Calculated properties

CuCNSe (P6₃mc), in the unit cell of CuCNS
functional: HSE06+BSE
spectral reflectance at 589 nm: 19.09 %
real part of the complex refractive index at 589 nm: 2.551

Bi₃Cd₄Na (P4/mmm)
functional: r2SCAN
spectral reflectance at 589 nm: 48.20 %
real part of the complex refractive index at 589 nm: 4.047
extinction coefficient k at 589 nm: 2.404
real part of the complex refractive index at 193 nm: 0.556
extinction coefficient k at 193 nm: 1.814

MoSnSe₄ (Cm), under 2 GPa
functional: rev-vdW-DF2
spectral reflectance at 589 nm: 44.72 %
real part of the complex refractive index at 589 nm: 2.866
extinction coefficient k at 589 nm: 2.407
real part of the complex refractive index at 193 nm: 1.176
extinction coefficient k at 193 nm: 2.239

Cu₅Ta₃ (Cmmm)
functional: PBEsol
spectral reflectance at 589 nm: 56.48 %
real part of the complex refractive index at 589 nm: 2.854
extinction coefficient k at 589 nm: 3.373
real part of the complex refractive index at 193 nm: 1.561
extinction coefficient k at 193 nm: 2.245

Ge4SSeTe2 (I-42m)
functional: PBEsol
spectral reflectance at 589 nm: 42.69 %
real part of the complex refractive index at 589 nm: 2.867
extinction coefficient k at 589 nm: 2.249
real part of the complex refractive index at 193 nm: 1.152
extinction coefficient k at 193 nm: 2.106

Au₂Nb₃Ti₃ (R32)
functional: MS0
spectral reflectance at 589 nm: 68.24 %
real part of the complex refractive index at 589 nm: 2.823
extinction coefficient k at 589 nm: 4.575
real part of the complex refractive index at 193 nm: 1.435
extinction coefficient k at 193 nm: 2.371

Ni₃Pt₃GeSi₂ (I4̄m2), under 6 GPa
functional: r2SCAN
spectral reflectance at 589 nm: 59.95 %
real part of the complex refractive index at 589 nm: 2.295
extinction coefficient k at 589 nm: 3.474
real part of the complex refractive index at 193 nm: 1.513
extinction coefficient k at 193 nm: 1.643

MgCdSe₂ (Pmmn)
functional: r²SCAN+rVV10
spectral reflectance at 589 nm: 25.10 %
real part of the complex refractive index at 589 nm: 2.941
real part of the complex refractive index at 193 nm: 1.879
extinction coefficient k at 193 nm: 1.734

Cu3Au-type Ni₃Pt, [110]–[001] shear strain: +3.6%
functional: r2SCAN
spectral reflectance at 589 nm: 69.26 %
real part of the complex refractive index at 589 nm: 2.500
extinction coefficient k at 589 nm: 4.503
real part of the complex refractive index at 193 nm: 1.339
extinction coefficient k at 193 nm: 1.660

SnGaPu (P6/mmm)
functional: PBEsol
spectral reflectance at 589 nm: 62.25 %
real part of the complex refractive index at 589 nm: 3.631
extinction coefficient k at 589 nm: 4.126
real part of the complex refractive index at 193 nm: 0.880
extinction coefficient k at 193 nm: 2.420

MnB₄ (Pnnm), under uniaxial strain of +2.25% in the [100] direction, other dimensions fixed
functional: PBEsol
spectral reflectance at 589 nm: 42.27 %
real part of the complex refractive index at 589 nm: 4.351
extinction coefficient k at 589 nm: 1.232
real part of the complex refractive index at 193 nm: 2.208
extinction coefficient k at 193 nm: 1.814

Ir₆CrTa (P4/mmm)
functional: r2SCAN
spectral reflectance at 589 nm: 57.87 %
extinction coefficient k at 589 nm: 3.465
real part of the complex refractive index at 193 nm: 1.079
extinction coefficient k at 193 nm: 2.397

Hg₃MgSe₂Te₂ (Cmm2)
functional: HSE06
spectral reflectance at 589 nm: 29.82 %
real part of the complex refractive index at 589 nm: 3.341
real part of the complex refractive index at 193 nm: 2.152
extinction coefficient k at 193 nm: 1.509

PdC₂O₄ (P2₁/c), in the unit cell of NiC₂O₄
functional: r2SCAN
spectral reflectance at 589 nm: 7.757 %
real part of the complex refractive index at 589 nm: 1.534
extinction coefficient k at 589 nm: 0.480
real part of the complex refractive index at 193 nm: 1.936
extinction coefficient k at 193 nm: 1.097

Mg2AsN3 (Cmc21)
functional: HSE06+BSE
spectral reflectance at 589 nm: 15.08 %
real part of the complex refractive index at 589 nm: 2.269

Ag₂PdY₃ (P4/mmm)
functional: r2SCAN
spectral reflectance at 589 nm: 46.95 %
real part of the complex refractive index at 589 nm: 1.431
extinction coefficient k at 589 nm: 2.209
real part of the complex refractive index at 193 nm: 1.373
extinction coefficient k at 193 nm: 2.121